According to PBE0-D3(BJ)//ωB97X-D3(BJ), the protolytic elimination of CH<sub>4</sub> from Ta(CH<sub>3</sub>)Cl<sub>4</sub> + HCl to form TaCl<sub>5</sub> in the gas phase (remark: the same calculation in ωB97M-V missed its lab check on transition metals' reaction enthalpies) has a reaction enthalpy at 298 K of -131.2 kJ/mol.
According to ωB97M-V//ωB97X-D3(BJ), the gas-phase abstraction Rh(MeCp)(chd) + F → Rh(cyclo[C(CH2)CHCHCHCH])(chd) + HF (chd: 1,3-cyclohexadiene) (remark: this method missed its lab check on transition metals' reaction enthalpies) has a reaction enthalpy at 298 K of -176.5 kJ/mol, a Gibbs energy of reaction at 100 °C and 1 bar of -183.0 kJ/mol, a Gibbs energy of reaction at 200 °C and 1 bar of -185.0 kJ/mol, a Gibbs energy of reaction at 300 °C and 1 bar of -187.0 kJ/mol and a Gibbs energy of reaction at 400 °C and 1 bar of -189.0 kJ/mol.